| Formula | Symmetry | Functional | Shear modulus [GPa] | Young's modulus [GPa] |
|---|---|---|---|---|
| NaMg2Zr5N4 | P-3m1 | r2SCAN meta-GGA | 46 | 118 |
| Hf12C8As5 | P-6m2 | r2SCAN meta-GGA | 120 | 297 |
| Ca6Au5Sb | Immm | r2SCAN meta-GGA | 25 | 64 |
| La2ScGaO6 | P21/c | r2SCAN meta-GGA | 85 | 219 |
| K3Au3Br8 | C2/c | r2SCAN+rVV10 | 6 | 15 |
| Li3AlO2 | P-3m1 | r2SCAN meta-GGA | 29 | 75.6 |
| copper(I) perrhenate | P21/c | r2SCAN+U+rVV10 | 23 | 62 |
| Ti3Sn9O16 | C222 | r2SCAN meta-GGA | 18 | 50 |